## MgGeN2 [R3m, rhombohedral], -0.5% axial strain in the [0001] direction
r2SCAN50 results
volume: 11.4 Å³/atom

## Zr4CN2 [I4/mmm]
PBEsol results
volume: 13.9 Å³/atom

## SrLaF5 [C2/c, monoclinic]
r2SCAN+SOC results
volume: 15.1 Å³/atom

## BeZn2S3 [Imm2]
r2SCAN+D3(BJ)-ATM results
volume: 17.5 Å³/atom